{"compound": "HfZrCN", "space_group": "R3m, #160", "method": "PBEsol", "lattice constant a [angstrom]": 3.241, "c-axis lattice parameter [angstrom]": 15.89, "theoretical density [g/cm³]": 10.20, "mean nearest-neighbour (NN) spacing [angstrom]": 2.281, "min. internuclear distance [angstrom]": 2.271}
{"compound": "TiSi (titanium monosilicide)", "space_group": "Cmmm, #65", "method": "PBEsol", "lattice constant a [angstrom]": 3.632, "b-axis lattice constant [angstrom]": 4.103, "c-axis lattice parameter [angstrom]": 3.788}
{"compound": "ordered Si1.5Ge0.5C", "space_group": "I-4m2, #119", "system": "phosphorus atom occupying a germanium lattice site (PGe), 1 in 5", "method": "r²SCAN", "lattice constant a [angstrom]": 3.305, "mean dopant–neighbour distance over the 4 closest atoms [angstrom]": 2.234, "ΔV_atom/V_atom [%]": -0.885}
{"compound": "In3P2As", "space_group": "Imm2, #44", "method": "LDA", "lattice constant a [angstrom]": 4.174, "b-axis lattice constant [angstrom]": 12.52, "c-axis lattice parameter [angstrom]": 5.895, "theoretical density [g/cm³]": 5.191, "mean nearest-neighbour (NN) spacing [angstrom]": 2.539, "min. internuclear distance [angstrom]": 2.527}
{"compound": "GaVC2", "space_group": "R3m", "method": "PBEsol", "lattice constant a [angstrom]": 3.263, "c-axis lattice parameter [angstrom]": 15.40}
{"compound": "Bi3Te2Se", "space_group": "P3m1", "system": "P substituting for Se (site 1 of 2), 1 in 6", "method": "PBE+D3(BJ)", "lattice constant a [angstrom]": 4.311, "c-axis lattice parameter [angstrom]": 23.58, "mean dopant–neighbour distance over the 3 closest atoms [angstrom]": 2.770, "ΔV_atom/V_atom [%]": -0.931}
{"compound": "ordered Ge0.25Si0.75", "space_group": "P21/m, #11", "method": "PBE", "lattice constant a [angstrom]": 6.445, "b-axis lattice constant [angstrom]": 3.902, "c-axis lattice parameter [angstrom]": 6.758, "theoretical density [g/cm³]": 3.066, "mean nearest-neighbour (NN) spacing [angstrom]": 2.384, "conventional unit-cell parameter β [deg]": 90.03}
{"compound": "Pb3BrI5", "space_group": "P3m1, #156", "system": "selenium atom occupying an iodine lattice site (SeI) (site 1 of 5), 1 in 20", "method": "rVV10", "lattice constant a [angstrom]": 4.547, "c-axis lattice parameter [angstrom]": 20.67, "mean dopant–neighbour distance over the 3 closest atoms [angstrom]": 2.965, "ΔV_atom/V_atom [%]": -1.470}
{"compound": "zinc-blende CdTe", "space_group": "F-43m", "method": "r²SCAN", "lattice constant a [angstrom]": 6.558, "experimental value": "a = 6.482 Å (zincblende, 298 K)"}
{"compound": "hcp osmium", "system": "substitutional cobalt (CoOs), 1 in 36", "method": "PBE", "lattice constant a [angstrom]": 2.748, "c-axis lattice parameter [angstrom]": 4.339, "mean dopant–neighbour distance over the 12 closest atoms [angstrom]": 2.706, "ΔV_atom/V_atom [%]": -0.618}
{"compound": "Heusler Co2MnGa", "space_group": "Fm-3m, #225", "method": "PBE", "lattice constant a [angstrom]": 5.716, "experimental value": "a = 5.77 Å (L21, 298 K)"}
{"compound": "In4PAs2Sb", "space_group": "Amm2, #38", "system": "tin atom occupying an arsenic lattice site (SnAs), 12.5% Sn", "method": "PBE", "lattice constant a [angstrom]": 4.430, "b-axis lattice constant [angstrom]": 8.862, "c-axis lattice parameter [angstrom]": 12.58, "mean dopant–neighbour distance over the 4 closest atoms [angstrom]": 2.811, "ΔV_atom/V_atom [%]": 1.279}